Simulation summary

HSE run on La4Pd3Li in Pmm2, orthorhombic (remark: doubtful: it includes the strain energy of another functional's geometry) finished: formation energy per atom = -0.68 eV atom⁻¹
HSE run on Ti5NbC3 in P31m, trigonal finished: formation energy per atom = -0.74 eV atom⁻¹
r²SCAN run on ScVTa2O8 in P2 finished: formation energy per atom = -3.23 eV atom⁻¹
mBEEF run on SmCoSi in P4/nmm, tetragonal (remark: doubtful: it includes the strain energy of another functional's geometry) finished: formation energy per atom = -0.50 eV atom⁻¹